Computed values

HSE06 on r2SCAN+rVV10 geometries run on a free-standing (101) film of 6 cation layers cut from rutile (P42/mnm) TiO2, bare (remark: not checked against measurements; these methods wrongly put other TiO2 phases below rutile) finished: energy with the rutile-structured bulk (P42/mnm) taken as zero = 290.2 meV per cation